Calculated properties

ordered In0.5Ga0.5S (space group Pmn2_1, no. 31)
functional: DFT-PBEsol
volume: 21 Å³ per atom